{"compound": "Sr2CdB2O6", "space_group": "C2/m", "method": "SCAN+rVV10", "remark": "doubtful", "directional harmonic mean hole mass ⟨1/m_h*⟩⁻¹ [m_e]": 1.612}
{"compound": "rhombohedral GaAl2B2N5", "space_group": "R3m", "method": "mTASK", "directional harmonic mean hole mass ⟨1/m_h*⟩⁻¹ [m_e]": 0.726}
{"compound": "Li2HgSiSe2Te2", "space_group": "Fmm2", "method": "r2SCAN", "remark": "doubtful", "directional harmonic mean hole mass ⟨1/m_h*⟩⁻¹ [m_e]": 0.728}
{"compound": "monoclinic ScVO4", "space_group": "C2/m", "method": "PBEsol", "remark": "doubtful: two programs disagree under PBEsol", "directional harmonic mean hole mass ⟨1/m_h*⟩⁻¹ [m_e]": 2.825}
{"compound": "tetragonal CsRbMg2Bi2", "space_group": "P4mm", "method": "optB88-vdW", "directional harmonic mean hole mass ⟨1/m_h*⟩⁻¹ [m_e]": 0.407}
{"compound": "tetragonal GaAl4As5", "space_group": "I-4m2", "method": "LDA", "directional harmonic mean hole mass ⟨1/m_h*⟩⁻¹ [m_e]": 0.202}
{"compound": "Rb2ScGaBr6", "space_group": "R-3", "method": "WC", "remark": "doubtful", "directional harmonic mean hole mass ⟨1/m_h*⟩⁻¹ [m_e]": 0.790}
{"compound": "tetragonal LiNa2CuO2", "space_group": "I4/mmm", "method": "r2SCAN", "remark": "doubtful", "directional harmonic mean hole mass ⟨1/m_h*⟩⁻¹ [m_e]": 2.710}
{"compound": "tetragonal Rb2KIrCl6", "space_group": "I4/m", "method": "PBEsol", "remark": "doubtful", "directional harmonic mean hole mass ⟨1/m_h*⟩⁻¹ [m_e]": 7.232}
{"compound": "monoclinic In3GaAlAs2Sb3", "space_group": "Cm", "method": "r2SCAN+rVV10", "directional harmonic mean hole mass ⟨1/m_h*⟩⁻¹ [m_e]": 0.072, "alloy formation enthalpy from the Cm parent compounds Ga4AlAs2Sb3 and In4AlAs2Sb3 [meV/atom]": 2.153}
{"compound": "Si3GeS8", "space_group": "I-42m", "method": "r2SCAN+D3(BJ)", "directional harmonic mean hole mass ⟨1/m_h*⟩⁻¹ [m_e]": 0.919, "highest zone-center phonon frequency of the computed cell [cm-1]": 638.4, "alloy formation enthalpy from the P42/nmc parent compounds GeS2 and SiS2 [meV/atom]": -0.468}
{"compound": "cubic perovskite CsHgF3", "space_group": "Pm-3m", "method": "LDA", "remark": "doubtful", "directional harmonic mean hole mass ⟨1/m_h*⟩⁻¹ [m_e]": 0.743}
{"compound": "trigonal Sn2Bi2Te5", "space_group": "P-3m1", "method": "mBEEF", "directional harmonic mean hole mass ⟨1/m_h*⟩⁻¹ [m_e]": 0.171}
{"compound": "orthorhombic YIn2AlN4", "space_group": "Cmmm", "method": "PBEsol", "remark": "doubtful: two programs disagree under PBEsol", "directional harmonic mean hole mass ⟨1/m_h*⟩⁻¹ [m_e]": 0.580}
{"compound": "ScGaAl2N4", "space_group": "P-42m", "method": "r2SCAN", "directional harmonic mean hole mass ⟨1/m_h*⟩⁻¹ [m_e]": 2.464}
{"compound": "tetragonal MnAlSi", "space_group": "I4mm", "method": "LDA+SOC", "remark": "doubtful", "directional harmonic mean hole mass ⟨1/m_h*⟩⁻¹ [m_e]": 1.075}